DFT results

According to r2SCAN+rVV10, I-42d CuAlSe2(110) on F-43m ZnS(110) has a ΔEv (film relative to the substrate) of 1.32 eV. According to r2SCAN+rVV10 with HSE06 band edges, an AlN(0001)A (P63mc)/Zr2N2S(0001) (P63/mmc) junction has a ΔEv (film relative to the substrate) of -1.97 eV and a ΔEc (film relative to the substrate) of 2.24 eV. At the r2SCAN+rVV10 with HSE06 band edges level, an InGaAs2(100) (P-4m2) [zincblende (110)]/BeS(110) (F-43m) junction shows a ΔEv (film relative to the substrate) of 1.71 eV and a ΔEc (film relative to the substrate) of -1.81 eV. According to r2SCAN+rVV10, RuB2(110) (Pmmn)/Pb2OClF(001) (Cmme) has a minimum distance across the interface d_min of 1.43 angstrom and an interface dipole barrier of 0.36 eV. According to r2SCAN+rVV10 with HSE06 band edges, a film of NbGe2(10-11) (P6222) on BeO(10-10) (P63mc) (remark: this method failed a lab check: a barrier's change between two metals on one substrate) has an n-type Schottky barrier of 5.04 eV and a p-type Schottky barrier of 4.56 eV. At the r2SCAN+rVV10 level, Os(0001) in contact with Si2N2O(110) shows a separation between the metal and substrate slabs of 1.88 angstrom. According to HSE06+SOC, GaAs/GaAs0.375P0.25Sb0.375 on GaAs(001) has a ΔEc (second layer relative to the first layer) of 0.245 eV, a ΔEv (first layer relative to the second layer) of -0.433 eV, a calculated bandgap of the first layer of 1.304 eV and a calculated bandgap of the second layer of 1.116 eV. According to r2SCAN+rVV10 with HSE06 band edges, Fd-3m ZrMo2(111) on P21/m TiS3(10-1) (remark: this method failed a lab check: a barrier's change between two metals on one substrate) has an n-type Schottky barrier of 0.20 eV and a p-type Schottky barrier of 0.89 eV. According to r2SCAN+rVV10 with HSE06 band edges, Fm-3m PbSe(100) on P42/mnm SnO2(100) has a ΔEv (film relative to the substrate) of 3.59 eV. At the r2SCAN+rVV10 with HSE06 band edges level, a bilayer with MoSSe on top of PtSeS (remark: this method failed a lab check: barrier for holes) shows a ΔEv (bottom layer relative to the top layer) of -1.035 eV. According to DFT (r2SCAN), the Ti5Sn3/AlGaN2(0001) interface has a specific interfacial energy of -0.22 J m⁻². According to r2SCAN+rVV10 with HSE06 band edges, an InGaAs2(112) (P-4m2) [zincblende (110)]/ScVO4(101) (I41/amd) junction has a ΔEv (film relative to the substrate) of 3.48 eV and a ΔEc (film relative to the substrate) of -0.10 eV. According to r2SCAN+rVV10 with HSE06 band edges, a BaHfN2(001) (P4/nmm)/Te2SO7(010) (Pmn21) junction has a ΔEv (film relative to the substrate) of 2.13 eV and a ΔEc (film relative to the substrate) of -0.55 eV. According to r2SCAN+rVV10, GeTe(100) (Fm-3m)/GaP(110) (F-43m) has a work of separation of 0.69 J m⁻², a minimum distance across the interface d_min of 2.42 angstrom and an interface dipole barrier of -0.41 eV. At the r2SCAN+rVV10 level, LiPb(11-20) (R-3m)/Ru(0001) (P63/mmc) shows a work of separation of 2.52 J m⁻², a minimum distance across the interface d_min of 2.65 angstrom and a work function of the film minus that of the substrate of -1.28 eV. According to r2SCAN+rVV10, NbIr3(111) (Pm-3m)/SnSe(100) (Pnma) has a minimum distance across the interface d_min of 2.44 angstrom and an interface dipole barrier of 1.41 eV. According to r2SCAN+rVV10, Hf(10-11) (P63/mmc)/TiC(100) (Fm-3m) has a work of separation of 3.90 J m⁻², a minimum distance across the interface d_min of 2.21 angstrom and a work function of the film minus that of the substrate of -0.67 eV. According to a dielectric-dependent hybrid+SOC, a BaxCa1−xSnO3 (x = 0.5)/SrHfO3 heterostructure (substrate: PrScO3(001)) (remark: this method failed a lab check: barrier for electrons) has a ΔEc (second layer relative to the first layer) of 2.595 eV. At the dielectric-dependent PBE0 level, amorphous HfO2 on InGaP2 (remark: a learned potential made the glass; this method failed its lab check) shows a calculated Eg of the dielectric of 6.232 eV. At the HSE06+SOC level, a Ge/Al0.0625Ga0.9375As0.8125P0.1875 heterostructure (substrate: Ge(110)) (remark: this method failed a lab check: barrier for electrons) shows a ΔEc (second layer relative to the first layer) of 0.106 eV. At the r2SCAN+rVV10 level, Ir2P(110) (Fm-3m)/AlN(11-20) (P63mc) (remark: this method failed a lab check: work of separation) shows a work of separation of 2.40 J m⁻². According to DFT (r2SCAN), a-ZrO2 with a largely disordered Y overlayer (remark: a learned potential made the glass; this method failed its lab check) has an EWF of 3.340 eV. According to r2SCAN+rVV10 with HSE06 band edges, an Al2TiO5(010) (Cmcm)/SrZrN2(10-14) (R-3m) junction has a ΔEv (film relative to the substrate) of -2.82 eV and a ΔEc (film relative to the substrate) of 0.75 eV. According to r2SCAN+rVV10, SrAu2O4(112) (I41/a)/MgF2(110) (P42/mnm) has a work of separation of 1.10 J m⁻², a minimum distance across the interface d_min of 2.01 angstrom and an interface dipole barrier of -0.30 eV.